Calculated properties

According to r2SCAN ΔSCF on r2SCAN+rVV10 geometries, a C atom (in CO; bonded to O, and to 3 Ru of the surface; one of 2 alike) of reacted Cr(CO)6 (split into C4CrO4 (on Ru) and 2 × CO (on Ru)) on bare Ru(0001) slab (adsorbate coverage of 0.99 per nm²) (remark: not checked against measurements; other products may be lower) has a C 1s CLS with the bare substrate's work function added, vs. gaseous Cr(CO)$_{6}$ (C site bonded to O and Cr) of -3.50 eV, an initial-state part of the C 1s shift (relative to C bonded to O and Cr in gaseous Cr(CO)6, after adding the adsorbate-free surface's work function) of -0.44 eV and a final-state (screening) part of the C 1s shift (relative to C bonded to O and Cr in gaseous Cr(CO)6, after adding the adsorbate-free surface's work function) of -3.06 eV.

According to RPBE, TaN (P-6m2, no. 187) (structure type WC, shear plane (0001), shear direction [2-1-10], other σ$_{ij}$ = 0) has a shear stress (true) at 1.4% applied shear strain of 3.12 GPa, a shear stress (true) at 3.5% applied shear strain of 7.74 GPa, a shear stress (true) at 7% applied shear strain of 15.1 GPa, a shear stress (true) at 10.5% applied shear strain of 21.6 GPa and a shear stress (true) at 14% applied shear strain of 27.1 GPa.

At the r2SCAN molecular dynamics level, the recoil ejection of GeH from the surface of H-terminated Si$_{0.5}$Ge$_{0.5}$(100)-(2×1) (one H per dimer atom) (kick along the outward normal to the group GeH as a whole, which has 2 Ge-Ge and 1 Ge-Si bonds to the surface and whose Ge lies 1.45 Å below the highest atom, 1.22 nm² cell at 0 K, one trajectory after a recoil of 8.735 eV) shows a ΔPE at 118.23 fs of 6.12 eV, a ΔPE at 149.83 fs of 6.34 eV and a ΔPE at 194.9 fs of 6.51 eV.

According to DFT (r2SCAN), non-polar orthorhombic (Pbcn) HfO2 with Gd on 6.25% of the cation sites, Ti on 3.12% of the cation sites and compensating vacancies on 1.56% of the O sites (stress-free, one quasi-random Hf29Gd2TiO63 cell) (remark: not checked against measurements) has an energy relative to the polar o-phase (Pca2_1) of 41.3 meV per formula unit.

According to DFT (r2SCAN), wurtzite InN has a d_N–In (3 nearest In) of 2.16 Å, a N–In bond-stretching stiffness for each of the 3 In atoms closest to N of 7.0 eV/Å², a 4th shortest N–In interatomic distance of 2.17 Å and a spring constant along the line from nitrogen to the 4th closest indium atom of 6.5 eV/Å².

According to r2SCAN+rVV10//rev-vdW-DF2, the reaction of adsorbed H$_{2}$ with adsorbed F to form adsorbed HF and adsorbed H on iridium (111) (remark: the same calculation in rev-vdW-DF2 missed its lab check; a stray imaginary mode, so a lower structure may lie near; no saddle was found on the path; the top lies below the separated reactants or products) has a barrier along the proposed path, relative to the separately adsorbed reactants of -0.01 eV.

At the LC-ωPBE-D3(BJ)/SMD//B3LYP-D4 level, the conversion of H$_{2}$O$_{2}$ and GeH(GeH$_{3}$)$_{2}$(SiH$_{3}$) to H$_{2}$O and Ge(OH)(GeH$_{3}$)$_{2}$(SiH$_{3}$) in an aqueous medium (1 mol dm⁻³ in pure water, undissociated forms, no explicit solvent) (remark: checked against only a few measurements) shows a reaction free energy at 25 °C of -345.7 kJ mol⁻¹.

At the ωB97M-V without VV10//ωB97X-D3(BJ) level, gaseous WOCl4(SMe2) (name: tetrachloro(dimethyl sulfide)oxotungsten) (remark: not checked against measurements) shows a static isotropic electronic polarizability α$_{iso}$ of 22.5 Å³.

According to ωB97M-V//ωB97X-D3(BJ), gaseous GaCl(NMe2)2 (name: chlorobis(dimethylamido)gallium) has a Ga(4p) character of the attached electron's orbital at the anion's equilibrium geometry of 35 %, a Ga(4s) character of the attached electron's orbital at the anion's equilibrium geometry of 26 %, a N(2p) character of the attached electron's orbital at the anion's equilibrium geometry of 17 %, a Cl(3p) character of the attached electron's orbital at the anion's equilibrium geometry of 8 %, a residual weight of the relaxed anion's extra-electron orbital after projecting out the occupied free-atom shells of 6 % and an excess-electron orbital RMS radius (optimised anion) of 2.1 Å.

According to rev-vdW-DF2, SiCl$_{2}$N(CH$_{3}$)$_{2}$(ads) on hex. MoSi$_{2}$(10-11) (Si-term.) has a shortest interfacial N–Si bond, adsorbate N to surface Si of 2.02 Å, a shortest interfacial Si–Mo bond, adsorbate Si to surface Mo of 2.50 Å, a shortest Si(adsorbate)–Si(surface) bond length of 2.75 Å, a C–N bond distance in the adsorbate of 1.49 Å, a N–Si bond distance in the adsorbate of 1.94 Å and a maximum Si–Cl bond distance in the adsorbate of 2.14 Å.

According to DFT (r2SCAN), an O atom (bonded to 3 Ga; 3.78 Å from the defect) at interstitial H (charge -1; as H on metal; nearest metals Ga at 1.6 Å, Ga at 2.8 Å, Ga at 2.9 Å, Ga at 3.0 Å and Ga at 3.2 Å) in Ga$_{2}$O$_{3}$ (amorphous) (remark: not checked against measurements; a learned potential made the glass; usually not the lowest form at this charge; without the cell's charged background, about 0.2 eV higher per unit of positive charge; with the core hole its sign may differ) has an O 1s XPS binding energy shift (initial-state approximation) referenced to the mean of all O sites in the defect-free film of 0.44 eV and an initial-state ΔBE(O 1s) vs. the same atom without the defect of 0.01 eV.

According to DFT (r2SCAN), B-substituted AlN in the layered hexagonal phase, kept flat, with B at 16.7% cation-site occupancy (-3% biaxial strain relative to the wurtzite phase's (0001) plane, one Al$_{40}$B$_{8}$N$_{48}$ SQS cell) (remark: not checked against measurements) has a unit-cell edge length a of 2.931 Å and a c lattice parameter of 5.315 Å.

According to rev-vdW-DF2, an ordered monolayer of the thiol C6HF5S (R-SH → RS* + H*, R = pentafluorophenyl, H* on a surface anion) on bare (0001) surface of α-Al$_{2}$O$_{3}$ (2.56 × 10¹⁴ molecules/cm², 1 per cell) (remark: this kind of calculation missed its lab check) has a monolayer thickness (top atom of the uncoated surface to top atom of the molecules, excluding H) of 5.5 Å.

According to hybrid DFT (HSE06), interstitial hydrogen close to the interface of Al$_{2}$O$_{3}$ with the (0001) face of 4H-SiC (4.9 Å into the amorphous Al2O3 from interface 1, the Si face, (0001), of 4H-SiC against Al2O3, bonded to 1 O at charge +1, bonded to 2 Al at charge -1, Fermi level at the VBM of 4H-SiC, against H2 molecules) (remark: one site in one model; not checked against measurements) has a ΔE$_{f}$, charge state +1 of -1.02 eV and a ΔE$_{f}$, charge state 0 of 2.66 eV.

According to B2GP-PLYP-D3(BJ)//ωB97X-D3(BJ), the gas-phase dissociative ionization e⁻ + CoF2Cl → CoFCl⁺ + F + 2 e⁻ (remark: not checked against measurements) has a 0 K thermochemical limit for the reaction of 13.64 eV.

At the DFT-PBEsol level, the rutile modification of TiO$_{2}$ ((111) film, -2% epitaxial strain, Cm phase) (remark: not checked against measurements; its symmetry isn't settled) shows a strain energy referenced to the fully relaxed, stress-free cell of 33.0 meV per formula unit and a mean of the two in-plane principal stresses (tension taken as positive) of -8.9 GPa.